DFT results

Substitutional As on the Se site (As_{Se}) (3-fold site) in RbTlCdSe2 (#12) (sublattice concentration 1/12) was studied in DFT-PBEsol, where its total magnetic moment per cell equals 0.993 μB and its largest atomic spin magnetic moment equals 0.272 μB.
Within r²SCAN+rVV10, the (010) surface of La3Pt2NiZnSn2 (#38) (thickness t = 12.9 Å) is found to have a work function φ of 2.69 eV.